Simulation summary

* Sr2BaTe3 in P-3m1: r²SCAN+D3(BJ) volume 39.0 Å³/atom
* ScS2 in C2/m, keeping the LuS2 lattice: DD-RSH-CAM calculated energy band gap 2.82 eV
* ZnS in P63mc, +2% biaxial strain in the (0001) plane: DFT-PBEsol static k value 9.4; vs experimental value: unstrained ZnS (sphalerite, F-43m): static permittivity 8.3 (mineral)
* NiIr3Si2 in P-4m2: HSEsol calculated energy band gap 0.00 eV
* Hg3S2Te in Imm2: PET-OMAD-S (machine-learned potential) bulk modulus B0 50 GPa
* CaZrBi2 in R-3m, -2.4% uniaxial strain along [1-100]: r²SCAN-L DOS within ~0.2 eV of EF 0.249 states/eV per atom, average vF 5.276 10⁵ m/s
* TeO2F2 in Pmm2, keeping the WO2F2 lattice: HISS+SOC calculated energy band gap 2.06 eV
* In5N4Sb in R3m: DFT-r2SCAN DOS within ~0.2 eV of EF 0.126 states/eV per atom
* Mn3Nb2Ti in P4/mmm: r²SCAN-L DOS within ~0.2 eV of EF 0.587 states/eV per atom, spin polarization near the Fermi level -38.72 %, maximum local spin moment 0.342 μB
* HfPbSc2O6 in R3: vdW-DF3-opt1 lowest Γ-point phonon frequency excluding acoustic modes (imaginary reported as negative) 82.31 cm⁻¹
* AlScCs2Te4 in C2, under biaxial strain of +3% in the (001) plane: DFT (LDA) volume 40.2 Å³/atom
* Cu2Ca3 in Immm: DFT-PBEsol volume 26.0 Å³/atom
* InGaSb2 in P-4m2: PET-OMat-S (machine-learned potential) volume 33.2 Å³/atom
* Ga4Sc2Ca4O13 in I-42m: TM (remark: doubtful: the cell isn't fully relaxed) formation energy referenced to the I-43m phases of Ca4Sc6O13 and Ca4Ga6O13 4.488 meV atom⁻¹
* CsO4Br in F-43m, keeping the CsO4Cl lattice: DFT-HSE06 avg. NN distance rNN 1.902 Å, avg. NN distance at the Br site (4 neighbors) 1.615 Å
* AuCuBa2O4 in P4/mmm, under biaxial strain of -1% in the (100) plane: DFT-r2SCAN lowest Γ-point phonon frequency excluding acoustic modes (imaginary reported as negative) 72.61 cm⁻¹
* ZnHg6S2Se5 in R3m, +1.12% [0001]/[1-100] shear strain: PET-MAD-S 1.6 (machine-learned potential) (remark: without LO-TO splitting) ω_max(Γ) 253 cm⁻¹
* GaCuKBO4 in I-4: DFT-HSE06 lowest Γ-point phonon frequency excluding acoustic modes (imaginary reported as negative) 72.71 cm⁻¹
* PtO2F in C2221: vdW-DF-C09 (remark: doubtful: it relaxed to a cell whose proportions differ from the given one's by over 8%) volume 11.7 Å³/atom
* Ga3InAs3N in Pm, under uniaxial strain of +2.4% in the [001] direction: DFT-HSE06 E(ε) − E(0) 4.681 meV atom⁻¹, uniaxial tensile stress (negative in compression) 2.987 GPa
* MgPt2Ni in Cmmm: AM05 (remark: without LO-TO splitting) ω_max(Γ) 344 cm⁻¹
* ZnIrMo2 in P4/mmm: PBEsol+DMFT largest screened d-shell local moment in the paramagnetic phase 0.125 μB, largest unscreened (instantaneous) d-shell local moment 1.760 μB, mass enhancement m*/m 1.095
* CsRb2NbSe3Te in Cm, +3% uniaxial strain along [010], other dimensions held: DFT-PBEsol E(ε) − E(0) 2.207 meV atom⁻¹, uniaxial tensile stress (negative in compression) 0.591 GPa
* K2HgSiS3Se in Cm: r²SCAN+D3(BJ)-ATM calculated energy band gap 1.41 eV